a shorted capacitor of polar (Pca21) Hf0.5Zr0.5O2 (111) between Ir(111) electrodes, 6 cation planes thick, ordered alloy, fcc Ir strained to fit the film, abrupt single-domain model, polarization counted from cubic fluorite, with 1/2 F added for each outermost cation at its top interface
functional: TASK on r2SCAN+rVV10 geometries
remark: not checked against measurements; such voltages were far off in lab checks, mostly with the wrong sign
V_built-in (top-electrode minus bottom-electrode electron barrier, zero electric displacement): 0.16 V

short-circuited TiN(111)/Al0.67Sc0.33N(0001)/TiN(111) capacitor with a wurtzite film and Ti-terminated electrodes, 8 cation planes thick, ordered alloy with zigzag chains of the rarer cation, rock-salt TiN strained to fit the film, abrupt single-domain model, with Nb in place of the metal of the electrode's first plane at its top interface
functional: RPBE on r2SCAN+rVV10 geometries
remark: not checked against measurements; the electrode is strained by up to 5.6%; such voltages were far off in lab checks, mostly with the wrong sign
V_built-in (top-electrode minus bottom-electrode electron barrier, zero electric displacement): -0.03 V

a shorted capacitor of wurtzite Al0.67Sc0.33N (0001) between Pt(111) electrodes, 8 cation planes thick, ordered alloy with zigzag chains of the rarer cation, fcc Pt strained to fit the film, single domain, with In in place of all the outermost cations at its top interface
functional: PBEsol on r2SCAN+rVV10 geometries
remark: not checked against measurements; a band edge is near the Fermi level in r2SCAN+rVV10, so carriers may spill into the film; an interface reacted; such voltages were far off in lab checks, mostly with the wrong sign
V_built-in (top-electrode minus bottom-electrode electron barrier, zero electric displacement): 0.77 V

zero-bias junction of FE Hf0.5Zr0.5O2(001) (Pca2_1) with Ta-terminated TaN(111) on both sides, 8 cation planes thick, ordered alloy, rock-salt TaN strained to fit the film, abrupt single-domain model, polarization counted from cubic fluorite, with 1/2 O removed and 1/2 F added for each outermost cation at its top interface
functional: RPBE on r2SCAN+rVV10 geometries
remark: not checked against measurements; an electrode reconstructed; such voltages were far off in lab checks, mostly with the wrong sign
V_built-in (top-electrode minus bottom-electrode electron barrier, zero electric displacement): 0.06 V

a shorted capacitor of polar (Pca21) Hf0.5Zr0.5O2 (001) between Ti-ended TiN(111) electrodes, 8 cation planes thick, ordered alloy, rock-salt TiN strained to fit the film, abrupt single-domain model, polarization counted from cubic fluorite, with Y in place of all the outermost cations and 1/2 O removed for each outermost cation at its top interface
functional: r2SCAN+rVV10
remark: not checked against measurements; such voltages were far off in lab checks, mostly with the wrong sign
V_built-in (top-electrode minus bottom-electrode electron barrier, zero electric displacement): 0.71 V

zero-bias MIM junction of FE Hf0.5Zr0.5O2(001) (Pca2_1) with Mo(110) on both sides, 8 cation planes thick, ordered alloy, bcc Mo strained to fit the film, abrupt single-domain model, polarization counted from cubic fluorite, with Ti in place of all the outermost cations at its top interface
functional: PBEsol on r2SCAN+rVV10 geometries
remark: not checked against measurements; such voltages were far off in lab checks, mostly with the wrong sign
V_built-in (top-electrode minus bottom-electrode electron barrier, zero electric displacement): 0.05 V

short-circuited TiN(111)/AlN(0001)/TiN(111) capacitor with a wurtzite film and Ti-terminated electrodes, 8 cation planes thick, rock-salt TiN strained to fit the film, abrupt single-domain model, with 1/3 N added for each outermost cation at its top interface
functional: PBEsol on r2SCAN+rVV10 geometries
remark: not checked against measurements; such voltages were far off in lab checks, mostly with the wrong sign
V_built-in (top-electrode minus bottom-electrode electron barrier, zero electric displacement): 0.62 V

zero-bias MIM junction of FE Hf0.5Zr0.5O2(001) (Pca2_1) with W(110) on both sides, 8 cation planes, ordered alloy film, bcc W strained in-plane to the film, monodomain with abrupt interfaces, P from cubic fluorite, top electrode's first atomic layer swapped entirely for Mo
functional: RPBE on r2SCAN+rVV10 geometries
remark: not checked against measurements; such voltages were far off in lab checks, mostly with the wrong sign
V_built-in (top-electrode minus bottom-electrode electron barrier, zero electric displacement): -0.14 V

zero-bias junction of FE ZrO2(001) (Pca2_1) with Ti-terminated TiN(111) on both sides, 8 cation planes thick, rock-salt TiN strained to fit the film, abrupt single-domain model, polarization counted from cubic fluorite, with 1 O added for each outermost cation at its top interface
functional: LDA on r2SCAN+rVV10 geometries
remark: not checked against measurements; such voltages were far off in lab checks, mostly with the wrong sign
V_built-in (top-electrode minus bottom-electrode electron barrier, zero electric displacement): 0.45 V